{"formula": "ordered CsCl0.2I0.8", "sg": "Immm", "xc": "MACE-MPA-0 (machine-learned potential)", "volume [A^3/atom]": 55.9}
{"formula": "Br4Cl2NaRbTe", "sg": "C2", "xc": "r2SCAN", "electron band mass [mₑ]": 1.52}